Q: What does r²SCAN give for lanthanum copper tin germanide (La2Cu4SnGe3) (P-4m2)?
A: The ⟨ε2^inter⟩ (800–2500 nm) is 23.

Task: estimate the r²SCAN result for intermetallic Pt6Cu5Sn (Immm).
Answer: ⟨ε2^inter⟩ (800–2500 nm) 26